Pt (space group #225), substitutional Ru (Pt site) at the 1/2⟨110⟩ dislocation of 60° character, dislocation with b = 1/2⟨110⟩ lying along ⟨110⟩ in the (111) slip plane, defect–image distance 8.3 Å along the line by DFT (PBEsol) => d_NN(Ru) in the bulk 2.74 Å, Löwdin charge of Ru in the bulk 0.12 e